First-principles data

| compound | symmetry | method | remark | formation energy [eV/atom] |
|---|---|---|---|---|
| CsCNO | No. 62 | RPBE | doubtful: it includes the strain energy of another functional's geometry | -0.96 |